crystal & space group & case & theory & remark & result & observed \\
\hline
Cs4NaGeWO3F9 & R3m & - & r2SCAN & - & volume 18.0 Å^3/atom & - \\
NdTbGaAlO6 & P21 & - & HSE06 & 4f moments left out & total magnetic moment per atom 0.00 μ_B/atom & - \\
ZnB4O7 & Cmcm & - & r2SCAN & - & ε$_{elec}$ from r2SCAN 3.13 & - \\
HfIn$_{6}$Lu$_{21}$N$_{28}$ & R-3 & - & r2SCAN & - & compression modulus 190 GPa & - \\
GeNb$_{6}$O$_{16}$ & P-1 & - & r2SCAN & - & modulus of rigidity (G) 61 GPa; Young's modulus (Y) 156 GPa & - \\
ordered W$_{0.75}$Mo$_{0.25}$C & P-6m2 & - & PBEsol & - & total magnetic moment per atom 0.00 μ_B/atom & - \\
KV2Mo2O8(AsO4) & P-1 & carriers: holes & HSE06 with spin-orbit coupling where it matters, averaged at 300 K, over all directions & without spin-orbit coupling & HSE06 mean hole effective mass m$_{h}$* 11.52 mₑ & - \\
Sr13Bi6O4 & Cm & - & r2SCAN & - & decomposition energy ΔE$_{d}$ (compound minus competing phases) 37 meV/atom & - \\
CI$_{2}$Pr$_{2}$ & P-3m1 & - & rev-vdW-DF2 & 4f moments left out & total magnetic moment per atom 0.00 μ_B/atom & - \\
Rb3LuF6 & Ia-3 & - & r²SCAN+rVV10 & - & volume 21.6 Å^3/atom & - \\
Fe$_{2}$O$_{8}$Sr$_{3}$Ti & P4/mmm & (100) surface plane & r²SCAN+U & - & surface formation energy 1.12 J/m^2 & - \\
AlF$_{5}$Tl$_{2}$ & P4/mmm & - & r2SCAN & - & formation energy per atom -2.92 eV per atom & - \\
O$_{6}$Pt$_{2}$Sn & P-31m & - & r²SCAN+rVV10 & - & modulus of rigidity (G) 53 GPa; Young's modulus (Y) 133 GPa & - \\
Al$_{3}$Ca & P6$_{3}$/mmc & - & r2SCAN & - & total magnetic moment per atom 0.00 μ_B/atom & - \\
Ra2ZrTaO6 & Fm-3m & - & r2SCAN & - & volume 14.7 Å^3/atom & - \\
SrZr2CN2 & P-3m1 & - & r2SCAN & - & formation energy per atom -1.35 eV per atom & - \\
Cd$_{2}$I$_{6}$Sn$_{2}$Te & P-3m1 & - & G0W0 with spin-orbit coupling & - & calculated E$_{g}$ 1.53 eV & - \\
Ca2LaV2O7 & Cmc21 & - & r2SCAN & - & total magnetic moment per atom 0.00 μ_B/atom & - \\
SV & Imm2 & - & r2SCAN & - & ρ$_{calc}$ 3.95 g/cc; cohesion energy 4.76 eV per atom & SV (phase not stated): density = 4.89 g/cm³ \\
N$_{6}$Nb$_{5}$ & P3$_{1}$12 & - & r2SCAN & - & ρ$_{calc}$ 7.41 g/cc; decomposition energy ΔE$_{d}$ (compound minus competing phases) 74 meV/atom; cohesion energy 6.75 eV per atom; DOS at E$_{F}$ 0.35 per eV per atom & - \\
CaF$_{2}$KNSr & P3m1 & (01-13) surface plane & r2SCAN & - & surface formation energy 0.54 J/m^2 & - \\
NbO$_{3}$Ra & P6$_{3}$/mmc & (10-11) surface plane & r²SCAN+rVV10 & - & surface formation energy 1.34 J/m^2 & - \\
AuGe$_{2}$ & Pa-3 & - & r2SCAN & - & formation energy per atom 0.12 eV per atom & - \\
CaHfN$_{2}$ & R-3m & - & HSE06 & - & calculated E$_{g}$ 1.45 eV & - \\